First-principles data

formula, symmetry, theory, E_f [eV/atom]
monoclinic C3Si6Sn, "Cm, no. 8", r²SCAN, 0.50